When a 2D sheet of SeTeW (+2.4% biaxial strain in its plane) is calculated with HSE06@PBE, the ionization potential is 5.01 eV.
When a 2D sheet of BiBr3 is calculated with LAK, the E_vac − E_CBM is 4.16 eV.
We ran DFT (PBEsol) on In3GaN4 [C2/m] (-1.6% biaxial strain in the (001) plane) (remark: doubtful) and found that its directionally averaged hole effective mass (harmonic mean) is 0.859 mₑ.
When a sheet of HfS2 (on the lattice of HfSe2) is calculated with LDA (VWN), the calculated electronic band gap is 1.49 eV.
When delta-NNb (on the lattice of ZrN) is calculated with rVV10, the DOS within ~0.2 eV of E_F is 0.622 states/eV per atom.
When BC2Pd2 [No. 139] is calculated with SevenNet-l3i5 (machine-learned potential), the atomic volume is 11.0 Å³/atom.
When AlC2InZr4 [No. 187] is calculated with DFT-LDA (remark: doubtful: it includes the strain energy of another functional's geometry), the formation energy per atom is -0.74 eV atom⁻¹.
When MgNb2Se6 [P42/mnm] is calculated with RPBE, the DOS within ~0.4 eV of E_F is 0.360 states/eV per atom.
When Cd2PbS3 [No. 9] (-1.2% uniaxial strain along [010]) is calculated with DFT (PBEsol), the longest Cd bond length in the first coordination shell is 2.543 Å and the mean transverse normal strain is 0.628 %.
We ran PW91 on Co12Hf2P7 [No. 174] (no spin) (remark: doubtful: it includes the strain energy of another functional's geometry) and found that its total energy with respect to the ferromagnetically initialised solution is 13.91 meV per Co atom.
When MgO4SnZn2 [No. 6] is calculated with MACE-MPA-0 (machine-learned potential), the bulk modulus is 75 GPa.
When CoNa5O4 [No. 31] is calculated with PBE+U, the a is 7.672 Å, the lattice parameter b is 6.081 Å and the c is 5.943 Å.
We ran r2SCAN meta-GGA on NaYV2O6 [Pmn21] and found that its total magnetic moment per atom is 0.00 μB/atom.
When N3Sc2Y [No. 12] is calculated with PW91 (remark: doubtful: the gap is so narrow that the bands may be crossed or inverted), the calculated E_g^dir is 0.596 eV.
We ran DFT (PBE) on GeO7SnY2 [No. 8] and found that its formation energy per atom is -2.51 eV atom⁻¹.
We ran DFT (PBEsol) on LuNbO4 [No. 115] (at 16 GPa) and found that its calculated electronic band gap is 1.20 eV.